Calculated properties

MACE-MPA-0 (machine-learned potential) predicts that orthorhombic SiSeS (Pbcm) (Pbcm order with 67% unlike pairs) (remark: doubtful: it includes the strain energy of another functional's geometry) has a ΔE relative to the Pbcm ordered structure (33% unlike pairs) of -3.370 meV/atom.